DFT results

Nb4WSe10 [R3m] by r2SCAN+rVV10 -> E_f -0.92 eV per atom
rucklidgeite (PbBi2Te4) [R-3m] by rev-vdW-DF2 -> E_f -0.27 eV per atom; vs observed: formation enthalpy = -168.5 kJ/mol (298 K)